Calculated properties

Within HSE06, a germanium–magnesium defect pair (Ge_In–Mg_In) in bixbyite indium sesquioxide (charge +1, spin 1/2, on the In site with 6 O at a mean 2.18 Å and the In site with 6 O at a mean 2.19 Å, about C1 symmetry, nucleus: In with 6 O at 2.14 to 2.27 Å, 4.59 Å from the atom with the most spin) (remark: a lower, rearranged state exists; the isotropic part lacks core polarization) is found to have a smallest-magnitude principal component of the indium-115 hyperfine interaction of -56.3 MHz, an indium-115 hyperfine tensor eigenvalue with the second-largest absolute value of -67.0 MHz and a ¹¹⁵In hyperfine A-tensor eigenvalue with the largest absolute value of -67.6 MHz.

Manganese incorporated on the indium sublattice (Mn_In) in indium(III) phosphide (charge -1, spin 5/2, about Td symmetry, nucleus: In with 4 P at 2.55 to 2.56 Å, 8.35 Å from the atom with the most spin, mean of 12 alike) was studied in HSE06 (remark: the isotropic part lacks core polarization), where its smallest-magnitude principal component of the indium-115 hyperfine interaction equals 1.61 MHz, its indium-115 hyperfine tensor eigenvalue with the second-largest absolute value equals 1.61 MHz and its ¹¹⁵In hyperfine A-tensor eigenvalue with the largest absolute value equals 1.85 MHz.